Calculated properties

Compound & System & Method & Result \\
\hline
GaN & strontium substitutional on gallium, charge 0, spin 1/2, about Cs symmetry, nucleus: N with 3 Ga at 1.96 to 1.98 Å and 1 Sr at 2.32 Å, with the most spin & PBEsol on HSE06 geometries & a$_{iso}$(¹⁴N) 16.9 MHz; ¹⁴N anisotropic hyperfine constant b (A∥ = a + 2b) 23.6 MHz; quadrupolar coupling constant C$_Q$ for nitrogen-14 1.19 MHz; ∫(ρ↑ − ρ↓) dV over the atom's Voronoi cell 0.504 electrons \\
AlN & nitrogen-silicon pair (N$_{i}$–Si$_{Al}$), charge +1, spin 1/2, about Cs symmetry, nucleus: N with 1 N at 1.35 Å, 1 Si at 1.70 Å and 3 Al at 2.17 to 2.24 Å, part of the defect and with the most spin & HSE & a$_{iso}$(¹⁴N) 16.1 MHz; ¹⁴N anisotropic hyperfine constant b (A∥ = a + 2b) 25.6 MHz; quadrupolar coupling constant C$_Q$ for nitrogen-14 -4.46 MHz; η$_{EFG}$ 0.19; ∫(ρ↑ − ρ↓) dV over the atom's Voronoi cell 0.486 electrons; atomic s spin population ρ$_s$ (PAW sphere) 0.011 electrons \\